Calculated properties

Within PBEsol on r2SCAN+rVV10 geometries, the MoN(0001)/w-Al0.86Sc0.14N(0001)/MoN(0001) junction in short circuit with Mo termination of both electrodes (8 cation layers thick, ordered alloy with zigzag minority-cation chains, NiAs-type MoN strained to match the film, abrupt interfaces, single domain) (remark: the same calculation in r2SCAN+rVV10 missed its lab check; includes any change in the interface's bonding) is found to have a switching-induced shift of the electron injection barrier (P away from minus toward the electrode) of -0.56 eV.
The band of the O-H stretch of hydrogen-bonded OH bonded to Si (2 modes per cell) at the reacting site before the step O-H* + O-MoOCl3* → (O)2MoOCl2* + HCl (earlier: MoOCl4 binds at O-H and loses Cl as HCl) on amorphous SiO2 with 4.1 OH/nm² (simulation cell of 1.5 nm²) was studied in rev-vdW-DF2 (remark: such values missed their lab check in r2SCAN+rVV10; one small patch, and a learned potential made the glass), where its intensity-weighted band center in the harmonic approximation equals 3453 cm^-1.
The Sn_Ga-F_i complex in GaN (charge 0, Cs symmetry, local vibrational mode: the highest of 6, mostly of atoms other than the defect's F) was studied in RPBE at r2SCAN's lattice, where its harmonic vibrational frequency equals 801 cm^-1.
[TiF(H2O)5]²⁺(aq) ⇌ [TiF(OH)(H2O)4]⁺(aq) + H⁺(aq) was studied in ωB97M-V/SMD//B3LYP-D4 with no outer waters and a literature proton hydration energy (remark: this method missed its lab check; the method's mean absolute error on like measurements is 4.1 log units), where its acid ionization constant (pK_a) at 25 °C equals 0.3 and its ΔG°_rxn(25 °C) equals 1.7 kJ mol⁻¹.